Slip by 1/2[1-10] on (110) in zinc monoselenide (ZnSe) (F$\bar{4}$3m, No. 216) was studied in DFT (r2SCAN) (remark: not checked against measurements), where its unstable SFE with out-of-plane relaxation only equals 993 mJ/m², its fractional slip displacement at the energy maximum, relaxed only along the plane normal equals 0.5 and its τ$_{max}$ (relaxed only along the normal) equals 8.75 GPa.
Within LDA on r2SCAN geometries, slip by [100] on (001) in CoSi2 (Fm-3m) (between atomic planes 1.29 Å apart, under 3% compressive strain along the plane's normal, counting the work against that constant stress) (remark: not checked against measurements) is found to have an unstable stacking-fault energy, also relaxed sideways of 2202 mJ/m².
Slip by 1/3[-12-10] on (10-10) in hafnium metal (Hf) (P6$_3$/mmc, No. 194) was studied in PBEsol on r2SCAN geometries (remark: not checked against measurements), where its unstable SFE with out-of-plane relaxation only equals 353 mJ/m².
Slip by 1/2[1-10] on (111) in nickel disilicide (NiSi$_2$) (Fm$\bar{3}$m, No. 225) (interplanar spacing at the slip plane 1.56 Å, 3% tensile strain normal to the slip plane, work against the constant normal stress included) was studied in PBEsol on r2SCAN geometries (remark: not checked against measurements; the true top may lie between two points), where its unstable stacking-fault energy, also relaxed sideways equals 534 mJ/m².